| Crystal | Space group | Case | Theory | Result |
|---|---|---|---|---|
| ordered MgS0.5Se0.5 | P-4m2, #115 | - | G0W0+BSE | refractive index at λ = 589 nm from the Bethe–Salpeter equation 2.276 |
| Ag4F5Li | I4/m, #87 | - | SevenNet-l3i5 (machine-learned potential) | average volume per atom 13.6 Å³ per atom |
| Mg2Zn3Al | R-3m | -1.6% biaxial strain in the (0001) plane | DFT-r2SCAN | a-axis length 5.125 Å; cell parameter along the c axis 13.00 Å; mass per unit volume 4.579 g/cm3; mean nearest-neighbour distance 2.722 Å; shortest center-to-vertex distance in the Zn coordination polyhedron 2.562 Å; longest Zn–neighbour distance in the first coordination sphere 2.623 Å |
| tetragonal CoRh2Sb | - | - | DFT-r2SCAN | formation energy per atom -0.25 eV atom⁻¹ |